With DFT (PBEsol), we obtain for SrHfO$_3$ in the perovskite structure with 1 Ta and 1 N substituting for Hf and O, respectively, per 8 f.u. (zero-stress geometry in P1, lowest-energy atomic arrangement found, axes chosen so that a$_{pc}$ ≤ b$_{pc}$ ≤ c$_{pc}$) (remark: the same calculation in r2SCAN+rVV10 missed its lab check; the cell is polar, so this may be a frozen ferroelectric's response) a soft phonon frequency for polarization along a of 125 cm⁻¹, a wavenumber of the soft transverse optical phonon polarised along b of 190 cm⁻¹, a frequency of the soft mode polarized along c of 190 cm⁻¹, a soft-mode fraction of the ionic dielectric constant along a of 0.17, a Δε$_{soft}$/ε$_{ion}$ along b of 0.11 and a relative weight of the soft mode in the phonon part of the permittivity (E ∥ c) of 0.22.

With harmonic transition-state theory on r2SCAN+rVV10//rev-vdW-DF2, we obtain for the reaction TiCl4* + AlCl3* → AlCl4* + TiCl3* on Al-terminated γ-TiAl(110) (remark: the same calculation in rev-vdW-DF2 missed its lab check on barriers; close to its periodic image, so may depend on the cell's size; the slab's lower magnetic state isn't used) a log10 of the forward reaction rate per site in s⁻¹ at unit coverages and 200 °C of 1.9, a log10 of the forward reaction rate per site in s⁻¹ at unit coverages and 300 °C of 3.8 and a log10 of the forward reaction rate per site in s⁻¹ at unit coverages and 400 °C of 5.1.